monoclinic Ni3In2Sb2 in C2/m, shear strain of +1.5% between the [100] and [010] directions; PET-OMAD-S (machine-learned potential); energy relative to the unstrained structure: 0.428 meV/atom; shear stress: 0.518 GPa
orthorhombic Si2GeSn in Pmm2, under biaxial strain of +1% in the (001) plane; PET-MAD-S 1.6 (machine-learned potential); lowest Γ-point phonon frequency excluding acoustic modes (imaginary reported as negative): 91.62 1/cm